Calculated properties

crystal  space group  functional  result
TlInHfBr6  P-31c  r2SCAN+rVV10  volume 35.8 Å3/atom
LuHfH4  P4/mmm  r2SCAN  interband contribution to ε_2 at 3 eV 8.6; interband contribution to ε_2 at 5 eV 7.2